Fr6Rb2Cu5Ag3 [No. 69] was studied in DFT-r2SCAN, where its density equals 5.379 g cm⁻³, its average nearest-neighbor distance ⟨dNN⟩ equals 3.728 Å, its cell parameter a equals 8.735 Å, its b lattice parameter equals 12.29 Å, its unit-cell edge length c equals 24.74 Å and its average distance from Ag to its 8 nearest neighbors equals 3.782 Å. Within DFT-r2SCAN, BaAuIn2Si [No. 42] is found to have a cell parameter a of 6.604 Å, a b lattice parameter of 6.608 Å, a unit-cell edge length c of 11.57 Å, a density of 7.785 g cm⁻³, an average nearest-neighbor distance ⟨dNN⟩ of 2.821 Å and an average Si nearest-neighbor distance of 2.463 Å. A (010)-oriented surface of CaTiF6 [No. 12] (11.6-Å-thick slab) was studied in DFT-HSE06, where its theoretical electronic band gap equals 6.08 eV. Within AM05, BaAg2VSe4 [No. 23] is found to have a theoretical electronic band gap of 0.00 eV. Neutral interstitial oxygen in GeAl2O4 [No. 40] (42-atom supercell) was studied in DFT-HSE06, where its largest host-atom relaxation distance equals 0.280 Å. A (010)-oriented surface of Ag2GeSTe2 [No. 36] (7.3-Å-thick slab) was studied in DFT-HSE06, where its surface energy σ equals 0.12 J m⁻². The (11-20) surface of Hf3RhS6 [R-3] (12.1 Å film) was studied in DFT-r2SCAN, where its surface energy σ equals 0.72 J m⁻². Within HISS, the (11-20) surface of Ga5PAs3Sb [R3m] (6.1 Å film) is found to have a theoretical electronic band gap of 0.98 eV. Mg3ScRu2Ir2Zn4 [No. 8] was studied in SOGGA (remark: doubtful: it includes the strain energy of another functional's geometry), where its E_mix (ref. Mg2RuIrZn2 and Sc2RuIrZn2, both Amm2) equals -26.76 meV atom⁻¹. A freestanding sheet of Ti2SbTe2 [No. 166] (thickness of 3 layers) was studied in mBEEF, where its theoretical electronic band gap equals 0.00 eV. A cobalt substitutional on aluminum in RuAl2 [No. 70] (1 out of 16) was studied in PBEsol+SOC (remark: doubtful: the moment doesn't fit the electron count, so bands are partly filled on this k-mesh), where its total spin magnetic moment of the cell equals 2.783 Bohr magnetons, its maximum spin magnetic moment on a single atom equals 1.663 Bohr magnetons and its maximum absolute site-resolved orbital moment m_orb equals 0.143 Bohr magnetons. Within AM05, a germanium substitutional on aluminum in CaCu2AlS4 [No. 121] (1 out of 4) (remark: doubtful: it includes the strain energy of another functional's geometry) is found to have a substitution energy of 1.48 eV.